* gas-phase dissociative ionization e⁻ + SiEt → Si⁺ + C2H5 + 2 e⁻: B2GP-PLYP-D3(BJ)//ωB97X-D3(BJ) (remark: not checked against measurements) thermochemical threshold Eth(0 K) 10.73 eV
* e + Ru(PF3)3 → PF3 + Ru(PF3)2+ + 2e (dissociative ionization, gas phase): r²SCAN-D4//ωB97X-D3(BJ) (remark: not checked against measurements; a ground state's spin is unsure) thermochemical threshold Eth(0 K) 8.98 eV
* gas-phase dissociative electron attachment e⁻ + MgHEt → MgH⁻ + C2H5: ωB97M-V//ωB97X-D3(BJ) (remark: not checked against measurements) thermochemical threshold Eth(0 K) 1.63 eV
* gas-phase dissociative electron attachment e⁻ + GeCpCl3 → GeCpCl2⁻ (rearranged) + Cl: PBE0-D3(BJ)//ωB97X-D3(BJ) (remark: not checked against measurements) thermochemical threshold Eth(0 K) 0.50 eV
* the gas-phase dissociative ionization e⁻ + AlCl2(hfac) → AlCl2⁺ + hfac + 2 e⁻, hfac: hexafluoroacetylacetonato: r²SCAN-D4//ωB97X-D3(BJ) (remark: not checked against measurements) thermochemical threshold Eth(0 K) 13.75 eV
* the gas-phase ion-pair formation e⁻ + MgH(NEtMe) → Mg(NEtMe)⁺ (rearranged) + H⁻ + e⁻: r²SCAN-D4//ωB97X-D3(BJ) (remark: not checked against measurements) thermochemical threshold Eth(0 K) 8.85 eV
* gas-phase ion-pair formation e⁻ + MeCHO → CH3CO⁺ + H⁻ + e⁻, parent molecule: acetaldehyde: CCSD(T)//ωB97X-D3(BJ) (remark: not checked against measurements) thermochemical threshold Eth(0 K) 9.98 eV
* fragmentation of a free CrBr molecule into atomic chromium and the Br⁻ anion upon electron capture: B2GP-PLYP-D3(BJ)//ωB97X-D3(BJ) (remark: not checked against measurements) thermochemical threshold Eth(0 K) 0.09 eV
* gas-phase DI channel e⁻ + TeOBr2 → 2e⁻ + TeBr2⁺ + O: r²SCAN-D4//ωB97X-D3(BJ) (remark: not checked against measurements) thermochemical threshold Eth(0 K) 12.21 eV
* gas-phase dissociative electron attachment e⁻ + NMe3 → NMe2 + CH3⁻, parent molecule: trimethylamine: PBE0-D3(BJ)//ωB97X-D3(BJ) (remark: not checked against measurements) thermochemical threshold Eth(0 K) 3.24 eV
* H⁻ + SiHBrI⁺ ion-pair channel of gas-phase SiH2BrI under electron impact: PBE0-D3(BJ)//ωB97X-D3(BJ) (remark: not checked against measurements) thermochemical threshold Eth(0 K) 10.52 eV
* capture of a free electron by vapor-phase Mo(CO)4(PH3) with dissociation to Mo(CO)3(PH3)⁻ + CO: r²SCAN-D4//ωB97X-D3(BJ) (remark: not checked against measurements) thermochemical threshold Eth(0 K) 0.43 eV
* gas-phase dissociative ionization e⁻ + GaCl(OMe) → Ga(OMe)⁺ + Cl + 2 e⁻: PBE0-D3(BJ)//ωB97X-D3(BJ) (remark: not checked against measurements) thermochemical threshold Eth(0 K) 11.07 eV
* gas-phase dissociative electron attachment e⁻ + BCl2(OPh) → BCl(OPh) + Cl⁻: B2GP-PLYP-D3(BJ)//ωB97X-D3(BJ) (remark: not checked against measurements) thermochemical threshold Eth(0 K) 1.57 eV
* gas-phase dissociative electron attachment e⁻ + SiH3(iBu) → SiH2(iBu) + H⁻: PBE0-D3(BJ)//ωB97X-D3(BJ) (remark: not checked against measurements) thermochemical threshold Eth(0 K) 3.12 eV
* gas-phase dissociative electron attachment e⁻ + GeCl2(OiPr) → GeCl(OiPr)⁻ + Cl: B2GP-PLYP-D3(BJ)//ωB97X-D3(BJ) (remark: not checked against measurements) thermochemical threshold Eth(0 K) 1.05 eV